DFT results

- IrNiCu2Ag3 in Cm: PBEsol+DMFT maximum dynamically screened moment of a d shell in the paramagnetic state 0.415 μ_B, instantaneous d-shell moment (maximum over sites) 1.003 μ_B, QP mass enhancement 1.444
- Au2AgSb in P4/mmm: optB88-vdW (remark: doubtful) electronic DOS in a window of about ±0.2 eV centered on the Fermi energy 0.390 states/eV per atom
- Al4TeSe5 in C2: GW (G0W0 from HSE06) calculated direct band gap 2.197 eV, 50th-percentile optical transition energy 5.817 eV
- MnFe5CoNi in Immm, +3% biaxial strain in the (001) plane: r2SCAN-L electronic DOS in a window of about ±0.2 eV centered on the Fermi energy 0.910 states/eV per atom, spin polarization near EF -23.47 %, max. atomic spin moment ms 2.604 μ_B
- InAlTe2 in Cm: HSE volume per atom 32.5 A^3/atom
- Nb8Co4SnSb3 in Cm: r²SCAN heat of formation -0.08 eV per atom
- Ag2Zn2AlGaSe6 in P1, -1.5% uniaxial strain along [010]: HSE calculated direct band gap 1.369 eV, hole effective mass (harmonic mean over directions) 0.815 m_0, strain energy 1.088 meV atom⁻¹, uniaxial normal stress (compression negative) -0.944 GPa
- Cr2TaMoC4 in Pmm2: MACE-MPA-0 (machine-learned potential) lowest Γ-point phonon frequency excluding acoustic modes (imaginary reported as negative) 123.5 1/cm
- MoWSi4 in P4/nmm, +2% biaxial strain in the (001) plane, other dimensions held: r²SCAN electronic DOS in a window of about ±0.4 eV centered on the Fermi energy 0.098 states/eV per atom, mean biaxial stress (tension positive) 10.01 GPa
- CaAs4 in P2_1/c: HSE me* 0.48 m_0
- Cs2NaCoC6N6 in Fm-3m, +3.6% biaxial strain in the (001) plane: DD-r2SCANH calculated energy band gap 9.72 eV
- TaSbRh6 in P4/mmm, -1.2% uniaxial strain along [110]: GGA-PBEsol electronic DOS in a window of about ±0.2 eV centered on the Fermi energy 0.602 states/eV per atom, strain energy 2.580 meV atom⁻¹, uniaxial normal stress (compression negative) -4.855 GPa
- Ca3Ag2Sn in P4/mmm, on the lattice of Ca3Ag2Ga: PET-OMat-S (machine-learned potential) elastic stiffness coefficient c11 48.78 GPa, elastic stiffness coefficient c12 48.77 GPa, elastic stiffness coefficient c13 33.71 GPa, elastic stiffness coefficient c33 67.64 GPa, elastic stiffness coefficient c44 28.34 GPa
- In2Al3As4Sb in Imm2, on the lattice of Ga2Al3As4Sb: r²SCAN average nearest-neighbor distance 2.459 angstrom, average distance from the In site to its 4 nearest neighbors 2.594 angstrom
- Ir3Au in I4/mmm: MACE-MPA-0 (machine-learned potential) heat of formation 0.35 eV per atom
- InGeTe3 in P-31m, +1% biaxial strain in the (0001) plane: HSE calculated direct band gap 1.130 eV
- Sn6PdSe2 in P-62m: r²SCAN heat of formation 0.00 eV per atom
- Cu2InAlSe4 in Fmm2: GGA-PBEsol 50th-percentile optical transition energy 3.726 eV
- Pb2Zn2Se3Te in C2: vdW-DF-C09 (remark: doubtful: it includes the strain energy of another functional's geometry) heat of formation -0.34 eV per atom
- ZrRhAs in P4/nmm: PET-OMat-S (machine-learned potential) (remark: without LO-TO splitting) highest phonon wavenumber at q = 0 (without LO–TO splitting) 247 1/cm
- C6H3I3 in P212121, at 1.5 GPa: PET-MAD-S 1.6+D3(BJ) (machine-learned potential) lowest Γ-point phonon frequency excluding acoustic modes (imaginary reported as negative) 25.75 1/cm
- Ti2Ta5 in R-3m: MACE-MPA-0 (machine-learned potential) volume per atom 17.9 A^3/atom
- Co2Pd2GeSi in P4mm: GGA-PBEsol magnetization M 0.23 μ_B/atom
- Cs2WO3 in P-62c: r²SCAN volume per atom 28.8 A^3/atom